DFT results

* Cs8Pb7HgBr24 (P-1): r²SCAN+rVV10 shear modulus 6 GPa, Young's modulus 18 GPa
* trigonal Ba₂CoFeMo₃NiO₁₈Sr₄ (P3): r2SCAN meta-GGA shear modulus 68 GPa, Young's modulus 179 GPa
* tetragonal ordered Ge₀.₇₅Si₀.₂₅ (P4̄m2): r²SCAN+rVV10 shear modulus 60 GPa, Young's modulus 143 GPa
* monoclinic N₁₃Ta₈ (C2/m): r2SCAN meta-GGA shear modulus 93 GPa, Young's modulus 245 GPa
* monoclinic Ca₂O₈Zr₃ (C2/m): r2SCAN meta-GGA shear modulus 52 GPa, Young's modulus 136 GPa
* monoclinic Ir₂La₆Rh (C2/c): r2SCAN meta-GGA shear modulus 15 GPa, Young's modulus 38 GPa
* cubic Ga₁₃In₂Ni₁₂Ti (F4̄3m): r²SCAN+rVV10 shear modulus 44 GPa, Young's modulus 119 GPa
* monoclinic LiO₁₃Ta₅ (Pc): r2SCAN meta-GGA shear modulus 98 GPa, Young's modulus 255 GPa
* hexagonal GaSm₂Tc₃ (P6₃/mmc): DFT (PBEsol) shear modulus 43 GPa, Young's modulus 117 GPa
* orthorhombic ordered AlAs₀.₂₅P₀.₇₅ (Pmn2₁): r2SCAN meta-GGA shear modulus 48 GPa, Young's modulus 122 GPa
* CsBaSrLaMg4Be4Al8N16 (I-4): r2SCAN meta-GGA shear modulus 92.1 GPa, Young's modulus 228 GPa
* rhombohedral Ge₉Mg₇O₂₄ (R3): r2SCAN meta-GGA shear modulus 88 GPa, Young's modulus 228 GPa
* monoclinic BPd₆ (C2): r2SCAN meta-GGA shear modulus 41 GPa, Young's modulus 114 GPa
* orthorhombic NbRhSi (Pnma): r2SCAN meta-GGA shear modulus 125 GPa, Young's modulus 319 GPa
* monoclinic Al₁₃Mo₅ (C2/m): r2SCAN meta-GGA shear modulus 107 GPa, Young's modulus 260 GPa
* rhombohedral CoNi (R3̄m): r2SCAN meta-GGA shear modulus 100 GPa, Young's modulus 261 GPa [lab value: CoNi (fcc, Fm-3m): shear modulus = 69.6 GPa, Young's modulus = 183.4 GPa (tensile test)]
* monoclinic Cd₄O₉Ta₂ (P2₁/c): r2SCAN meta-GGA shear modulus 62 GPa, Young's modulus 165 GPa
* Y10AlGe5 (Amm2): r2SCAN meta-GGA shear modulus 53 GPa, Young's modulus 127 GPa
* orthorhombic magnesium orthogermanate (Imma): r²SCAN+rVV10 shear modulus 101 GPa, Young's modulus 251 GPa [lab value: Mg2GeO4 (spinel, Fd-3m): shear modulus = 110 GPa (single crystal, 298 K)]
* cubic CSnZr₃ (Pm3̄m): r2SCAN meta-GGA shear modulus 23 GPa, Young's modulus 64 GPa
* AgGeSiP3 (Cm): r2SCAN meta-GGA shear modulus 42 GPa, Young's modulus 107 GPa
* CuSbSe (Pmn21): r2SCAN meta-GGA shear modulus 22 GPa, Young's modulus 60 GPa
* BaIrIn6 (P4/mmm): r2SCAN meta-GGA shear modulus 29 GPa, Young's modulus 75 GPa
* tetragonal N₂PtY₂ (I4/mmm): r²SCAN+rVV10 shear modulus 95 GPa, Young's modulus 239 GPa
* tetragonal CaCo₃MgNaSi₃Zr (P4/nmm): r²SCAN+rVV10 shear modulus 39 GPa, Young's modulus 91 GPa
* tetragonal GeHfZr₂ (P4₂/n): DFT (PBEsol) shear modulus 60 GPa, Young's modulus 154 GPa
* orthorhombic AlGeSiY₂ (Imm2): r2SCAN meta-GGA shear modulus 59 GPa, Young's modulus 145 GPa
* monoclinic AgCu₂O₄ (C2/m): r2SCAN meta-GGA shear modulus 30 GPa, Young's modulus 82 GPa
* Ni2GaAl (Fm-3m): r2SCAN meta-GGA shear modulus 66 GPa, Young's modulus 176 GPa
* AcBi12Sc11O36 (P1): r2SCAN meta-GGA shear modulus 57 GPa, Young's modulus 142 GPa
* orthorhombic Bi₂O₇Sr₂ (Imma): r2SCAN meta-GGA shear modulus 65 GPa, Young's modulus 165 GPa
* Na2Mo3S4 (P-1): r2SCAN meta-GGA shear modulus 36 GPa, Young's modulus 88 GPa